Calculated properties

[r2SCAN+rVV10] As1 Bi1 (space group R3m, #160), (11-20) facet: surface energy σ = 0.67 J m⁻²